Simulation summary

r2SCAN run on In2AlN2P [Pm], Se-for-P substitution (next to 4 In), site fraction 1/4 finished: lattice parameter a = 6.312 Å, lattice parameter b = 3.558 Å, c-axis lattice parameter = 8.946 Å, mean dopant-site bond length (CN = 4) = 2.562 Å, relative change in volume per atom = 1.451 %
r2SCAN run on CaCu2As2 [Cmme], Zn-for-Cu substitution (5-fold site), site fraction 1/12 finished: lattice parameter a = 5.918 Å, lattice parameter b = 5.926 Å, c-axis lattice parameter = 10.16 Å, mean dopant-site bond length (CN = 5) = 2.521 Å, relative change in volume per atom = 1.227 %
r2SCAN run on Bi2STeI2, Br-for-I substitution (site 2 of 2) in a sheet, site fraction 1/12 finished: lattice parameter a = 4.279 Å, lattice parameter b = 7.548 Å, thickness t measured between outermost atomic centres = 3.961 Å, mean dopant-site bond length (CN = 3) = 3.108 Å, ΔA_atom/A_atom = -0.491 %
HSE06 run on Ca2LaBiO6 [R-3] finished: lattice parameter a = 5.992 Å, c-axis lattice parameter = 14.74 Å
r2SCAN run on TaRhNiCu [I-4m2] finished: lattice parameter a = 3.815 Å, c-axis lattice parameter = 7.286 Å
r2SCAN run on KTlO2 [R-3m], In-for-Tl substitution, site fraction 1/13 finished: lattice parameter a = 3.438 Å, c-axis lattice parameter = 18.31 Å, mean dopant-site bond length (CN = 6) = 2.235 Å, relative change in volume per atom = -0.611 %
r2SCAN run on Ru2Pt3 [R-3m], Au substituting for Pt (next to 12 Pt), 1 in 21 finished: lattice parameter a = 2.728 Å, c-axis lattice parameter = 34.11 Å, mean dopant-site bond length (CN = 12) = 2.809 Å, relative change in volume per atom = 0.417 %
r2SCAN run on InAlP2 [Cm], Ge-for-P substitution (site 1 of 6), site fraction 1/18 finished: lattice parameter a = 17.74 Å, lattice parameter b = 3.974 Å, c-axis lattice parameter = 8.080 Å, mean dopant-site bond length (CN = 4) = 2.571 Å, relative change in volume per atom = 0.559 %
r2SCAN run on AlB2-type YB2, Ca-for-Y substitution, site fraction 1/8 finished: lattice parameter a = 3.296 Å, c-axis lattice parameter = 3.879 Å, mean dopant-site bond length (CN = 12) = 2.733 Å, relative change in volume per atom = 0.142 %
r2SCAN run on paramelaconite (Cu4O3), C-for-O substitution (site 1 of 2), site fraction 1/12 finished: lattice parameter a = 5.812 Å, c-axis lattice parameter = 9.807 Å, mean dopant-site bond length (CN = 4) = 1.880 Å, relative change in volume per atom = -0.102 %
r2SCAN run on WRh3 [P6_3/mmc], Hf-for-W substitution, site fraction 1/6 finished: lattice parameter a = 5.478 Å, c-axis lattice parameter = 4.366 Å, mean dopant-site bond length (CN = 12) = 2.755 Å, relative change in volume per atom = 1.041 %
PBEsol run on Au5In9Sn [Cm] finished: lattice parameter a = 8.061 Å, lattice parameter b = 4.639 Å, c-axis lattice parameter = 19.02 Å
r2SCAN run on Zr4Bi2Sb [I-42d] finished: lattice parameter a = 8.752 Å, c-axis lattice parameter = 8.800 Å
r2SCAN run on Au2Cu2SnBi [I4mm], Ag-for-Au substitution (next to 1 Au, 4 Bi, 4 Cu and 1 Sn), site fraction 1/10 finished: lattice parameter a = 4.242 Å, c-axis lattice parameter = 12.80 Å, mean dopant-site bond length (CN = 10) = 2.879 Å, relative change in volume per atom = 0.140 %
PBEsol run on HfTi2NbN4 [P4mm], Fe substituting for Ti (site 1 of 2), 1 in 8 finished: lattice parameter a = 3.074 Å, c-axis lattice parameter = 8.646 Å, mean dopant-site bond length (CN = 6) = 2.174 Å, relative change in volume per atom = -0.040 %
r2SCAN run on ScHf2Zn9 [C2/m] finished: lattice parameter a = 8.961 Å, lattice parameter b = 5.169 Å, c-axis lattice parameter = 8.723 Å, ρ_calc = 8.669 g/cm3, average nearest-neighbor distance ⟨dNN⟩ = 2.637 Å, β (conventional cell) = 110.1 °
r2SCAN run on In8P5As3 [Cm] finished: lattice parameter a = 11.95 Å, lattice parameter b = 8.462 Å, c-axis lattice parameter = 10.36 Å
r2SCAN run on A15 V3Ge [Pm-3n], Cr-for-Ge substitution, site fraction 1/8 finished: lattice parameter a = 4.726 Å, mean dopant-site bond length (CN = 12) = 2.613 Å, relative change in volume per atom = -0.604 %
r2SCAN run on In5AlAs6 [Pm] finished: lattice parameter a = 7.388 Å, lattice parameter b = 4.268 Å, c-axis lattice parameter = 10.45 Å
PBEsol run on TiI2O7 [Cmc2_1] finished: lattice parameter a = 10.25 Å, lattice parameter b = 7.906 Å, c-axis lattice parameter = 7.145 Å
r2SCAN run on Ru3PtGa4 [R-3m] finished: lattice parameter a = 4.255 Å, c-axis lattice parameter = 20.93 Å
r2SCAN run on Hf2SnGeO8 [Cmm2], Ti substituting for Sn, 1 in 4 finished: lattice parameter a = 6.643 Å, lattice parameter b = 6.652 Å, c-axis lattice parameter = 6.249 Å, mean dopant-site bond length (CN = 6) = 1.984 Å, relative change in volume per atom = -0.912 %
r2SCAN run on Fr5AgSb2 [R-3m] finished: lattice parameter a = 6.631 Å, c-axis lattice parameter = 30.86 Å
r2SCAN run on Li3AlGa2O6 [C2/m], Pb-for-Li substitution (site 2 of 2), site fraction 1/12 finished: lattice parameter a = 5.054 Å, lattice parameter b = 8.769 Å, c-axis lattice parameter = 5.255 Å, mean dopant-site bond length (CN = 6) = 2.402 Å, relative change in volume per atom = 8.485 %